Calculated properties

1. ZnTe (zinc telluride) [F-43m], brittle cleavage parallel to the (111) crystallographic plane, cleaved between atomic layers 2.65 Å apart, one surface Zn-terminated and the other Te-terminated: r2SCAN (remark: on a k-mesh that may miss the band edges) calculated band gap (at a rigid opening of 1.05 Å) 0.45 eV, calculated band gap (at a rigid opening of 1.4 Å) 0.00 eV, calculated band gap (at a rigid opening of 1.9 Å) 0.00 eV, calculated band gap (at a rigid opening of 2.6 Å) 0.00 eV, calculated band gap (at a rigid opening of 3.6 Å) 0.00 eV
2. AlAs (aluminum arsenide) [F-43m], pure shear stress on the (110) plane in the [001] direction: HSE06 on r2SCAN geometries (remark: on a coarse k-mesh that may miss the band edges) band gap (at r2SCAN's highest stress) 0.00 eV
3. AlN (aluminum nitride) [P63mc], ordered alloy with oxygen at a site fraction x = 1/8 on the nitrogen sublattice, neutral wurtzite-based Al8N7O cell of symmetry P1, uniaxial tensile stress along [0001], transverse and shear stresses relaxed: r2SCAN (remark: the cell distorts with no load, and only one orientation of that was followed; a metastable form, as the cell has a lower one with no load; on a k-mesh that may miss the band edges) calculated band gap (from the highest filled to the lowest empty level, so zero if the guest adds carriers, at 0% tensile strain) 0.00 eV, calculated band gap (from the highest filled to the lowest empty level, so zero if the guest adds carriers, at 1% tensile strain) 0.00 eV, calculated band gap (from the highest filled to the lowest empty level, so zero if the guest adds carriers, at 2.5% tensile strain) 0.00 eV, calculated band gap (from the highest filled to the lowest empty level, so zero if the guest adds carriers, at 5% tensile strain) 0.00 eV, calculated band gap (from the highest filled to the lowest empty level, so zero if the guest adds carriers, at 7.5% tensile strain) 0.00 eV, calculated band gap (from the highest filled to the lowest empty level, so zero if the guest adds carriers, at 10% tensile strain) 0.00 eV
4. LiNbO3 [R3c], cleavage on the (10-10) plane, LiNbO3-type structure, a corrugated cut whose sides interlock by 0.24 Å, with O outermost on one side and Li and O on the other: r2SCAN (remark: on a k-mesh that may miss the band edges) calculated band gap (at a rigid opening of 0.15 Å) 3.82 eV, calculated band gap (at a rigid opening of 0.3 Å) 3.33 eV, calculated band gap (at a rigid opening of 0.45 Å) 2.81 eV, calculated band gap (at a rigid opening of 0.55 Å) 2.48 eV, calculated band gap (at a rigid opening of 0.6 Å) 2.32 eV, calculated band gap (at a rigid opening of 0.8 Å) 1.75 eV
5. Ge [P63/mmc], hexagonal-diamond structure, in tension along [10-10], other stresses relaxed: r2SCAN (remark: on a k-mesh that may miss the band edges) calculated band gap (at 0% tensile strain) 0.08 eV, calculated band gap (at 1% tensile strain) 0.04 eV, calculated band gap (at 2.5% tensile strain) 0.04 eV, calculated band gap (at 5% tensile strain) 0.00 eV, calculated band gap (at 7.5% tensile strain) 0.00 eV, calculated band gap (at 10% tensile strain) 0.00 eV
6. InP (indium phosphide) [P63mc], hexagonal wurtzite, tensile loading parallel to [2-1-10], cell otherwise free to deform: r2SCAN (remark: on a k-mesh that may miss the band edges) calculated band gap (at 0% tensile strain) 1.09 eV, calculated band gap (at 1% tensile strain) 1.04 eV, calculated band gap (at 2.5% tensile strain) 0.96 eV, calculated band gap (at 5% tensile strain) 0.84 eV, calculated band gap (at 7.5% tensile strain) 0.73 eV, calculated band gap (at 10% tensile strain) 0.65 eV
7. Al2O3 [R-3c], cleavage through a sheet of interstitial H in the (01-12) plane, corundum-type structure, 4.1 H per nm² or 1 per primitive cell of the plane, neutral cell, cut between atomic planes 1.35 Å apart, with O outermost on both sides: r2SCAN (remark: on a k-mesh that may miss the band edges) calculated band gap (at a rigid opening of 0.25 Å) 2.81 eV, calculated band gap (at a rigid opening of 0.39 Å) 2.68 eV, calculated band gap (at a rigid opening of 0.45 Å) 2.61 eV, calculated band gap (at a rigid opening of 0.65 Å) 2.42 eV, calculated band gap (at a rigid opening of 0.9 Å) 2.21 eV, calculated band gap (at a rigid opening of 1.4 Å) 1.98 eV